DFT results

Q: What does hybrid DFT (HSE06) give for Ge5C3 (space group #215)?
A: The theoretical HOMO-LUMO energy gap ΔE_HL is 0.000 eV.

Q: What does DFT (PBEsol) give for AlInN2 (space group P-4m2)?
A: The bulk modulus B is 168 GPa.

Q: What does PET-OMat-S+D3(BJ) (machine-learned potential) give for the (11-20) surface of Ga3Al2P5 (space group R3m) (7.8 Å film)?
A: The γ_surf is 1.08 J m-2.

Task: estimate the RPBE result for a (111)-oriented surface of fluorite-type CoSi2 (12.3 Å thick layer) (remark: doubtful: it includes the strain energy of another functional's geometry).
Answer: γ_surf 1.34 J m-2

Q: What does DFT (PBEsol) give for a B-for-N substitution (B_N) (next to 2 Ti and 4 Zr) in ordered Zr0.5Ti0.5N (space group #10) (1 out of 16)?
A: The D(E) averaged from about 0.4 eV below to about 0.4 eV above E_F is 0.361 states/eV per atom.

Task: estimate the DFT (PBEsol) result for a (010)-oriented surface of shcherbinaite (V2O5) (5.8 Å thick layer).
Answer: electron affinity χ 5.07 eV
As measured, V2O5 (Pmmn) has an electron affinity of 6.46 eV.

Task: estimate the DFT (r2SCAN) result for a neutral vacancy on the O sublattice (V_O) (next to 1 Sc and 2 Sn) in scandium tin oxide Sc4SnO8 (space group #12) (26 atoms per supercell, pure elements as reference) (remark: doubtful: it includes the strain energy of another functional's geometry).
Answer: defect formation enthalpy ΔH_f 5.16 eV

Task: estimate the DFT (PBE) result for Al substituting for Si in MnP-type IrSi (space group Pnma) (1 in 16).
Answer: lattice constant a 5.620 Å, b 3.206 Å, unit-cell edge length c 6.388 Å, ⟨d_NN⟩ (dopant site, 8-fold coordination) 2.599 Å and change in cell volume per atom -0.158 %

Task: estimate the PET-OMat-S+D3(BJ) (machine-learned potential) result for ordered Al0.75In0.25P0.5As0.25Sb0.25 (space group #6).
Answer: bulk modulus B 67 GPa

Task: estimate the DFT (PBEsol) result for a (11-20)-oriented surface of CoPd intermetallic (space group #187) (5.3 Å thick layer).
Answer: mean nearest-neighbour distance 2.400 Å, slab thickness between the outermost nuclei 4.111 Å and minimum interatomic distance 2.299 Å

Task: estimate the PBE+D3(BJ) result for a freestanding sheet of Sb2Se3 (space group #62) (N = 2 layers).
Answer: cleavage energy E_cl 0.56 J m-2

Q: What does r²SCAN+rVV10 give for TiRuIrAl intermetallic (space group #99)?
A: The D(E) averaged from about 0.4 eV below to about 0.4 eV above E_F is 0.398 states/eV per atom.

Q: What does DFT (PBEsol) give for a (110)-oriented surface of NiCoGeSi (space group #25) (6.7 Å thick layer) (remark: doubtful: the cell's symmetry or starting geometry may have kept it from a lower structure)?
A: The WF is 4.80 eV.

Q: What does AM05 give for a (100)-oriented surface of orthorhombic NiSi (space group #62) (5.1 Å thick layer) (remark: doubtful: it includes the strain energy of another functional's geometry)?
A: The γ_surf is 2.56 J m-2.

Task: estimate the r²SCAN+rVV10 result for a freestanding sheet of ordered GeSb2Se1.5Te2.5 (space group #8) (1-layer-thick film).
Answer: cleavage energy E_cl 0.36 J m-2

Task: estimate the DFT (PBE) result for ordered K2AgSb0.5As0.5 (space group #38).
Answer: bulk modulus B 18 GPa